α-cristobalite SiO2(101) with 4.9 single silanols per nm², band of the torsion of OH bonded to Si (one mode per cell) at the reacting site after the step O-HfCl3* + N2H4 → O-HfCl2(NHNH2)* + HCl (earlier: HfCl4 binds at O-H and loses Cl as HCl), 1.6 nm² cell
functional: DFT-PBEsol
remark: not checked against measurements; another conformer than in r2SCAN+rVV10; the product may have lower forms
IR intensity per cell with the field normal to the surface: 1.6 km/mol